{"compound": "surface-fluorinated rutile-type SnO2(110) with an areal F density of 9.3 nm⁻²", "system": "reaction Sn* + F* + Zn(C2H5)2(g) → Sn(C2H5)* + ZnF(C2H5)(g) at a top Sn atom (originally bonded to 5 O and 1 F), surface area of 1.29 nm² per cell", "method": "RPBE//r²SCAN+rVV10", "remark": "not checked against measurements; a state may be metastable; sensitive to the slab's thickness", "ΔE_uptake of the ligand [eV]": -0.61}
{"compound": "CoCl2 surface with (10-14) orientation", "system": "reaction Co* + Cl* + Hdmae(g) → Co(dmae)* + HCl(g) (dmae = 2-dimethylaminoethoxide) at a top Co atom (originally bonded to 5 Cl), surface area of 1.49 nm² per cell", "method": "RPBE//r²SCAN+rVV10", "remark": "not checked against measurements", "ΔE_uptake of the ligand [eV]": 0.41}
{"compound": "BaF2(111)", "system": "reaction Ba(HCOO)* + F* + HCOOH(g) → Ba(HCOO)2* + HF(g) at a top Ba atom (originally bonded to 7 F), 1.48 nm² cell", "method": "ωB97M-V//r²SCAN+rVV10", "remark": "not checked against measurements", "ΔE_uptake of the ligand [eV]": 0.11}
{"compound": "bare bixbyite Y2O3(111)", "system": "reaction YCl3(PMe3)* + PMe3(g) → YCl3(PMe3)2* at a top Y atom (originally bonded to 5 O), 1.94 nm² cell", "method": "HSE06-D3(BJ)//r²SCAN+rVV10", "remark": "not checked against measurements; a state may be metastable", "ΔE_uptake of the ligand [eV]": -0.75}
{"compound": "fluorine-terminated bixbyite-type In2O3(111) with a F surface density of 3.4 nm⁻²", "system": "reaction In* + THF(g) → In(THF)* at a top In atom (originally bonded to 3 O and 3 F), surface area of 1.78 nm² per cell", "method": "ωB97M-V//r²SCAN+rVV10", "remark": "not checked against measurements; a state may be metastable", "ΔE_uptake of the ligand [eV]": -0.73}
{"compound": "HfOF2 in amorphous form", "system": "reaction Hf(HCOO)* + F* + HCOOH(g) → Hf(HCOO)2* + HF(g) at a top Hf atom (originally bonded to 6 F), surface area of 1.39 nm² per cell", "method": "HSE06-D3(BJ)//r²SCAN+rVV10", "remark": "not checked against measurements; a state may be metastable; one site of one small amorphous model", "ΔE_uptake of the ligand [eV]": -0.44}
{"compound": "clean rutile TiO2(110) surface", "system": "reaction Ti(OiPr)3* + iPrOH(g) → Ti(OiPr)4* + H* (on O) at a top Ti atom (originally bonded to 5 O), surface area of 1.15 nm² per cell", "method": "r²SCAN+rVV10", "remark": "not checked against measurements; a state may be metastable; crowded by its periodic images; sensitive to the slab's thickness", "ΔE_uptake of the ligand [eV]": -0.42}
{"compound": "SrF2 surface with (111) orientation", "system": "reaction Sr(C2H5)* + F* + C2H6(g) → Sr(C2H5)2* + HF(g) at a top Sr atom (originally bonded to 7 F), surface area of 1.29 nm² per cell", "method": "HSE06-D3(BJ)//r²SCAN+rVV10", "remark": "not checked against measurements", "ΔE_uptake of the ligand [eV]": 3.15}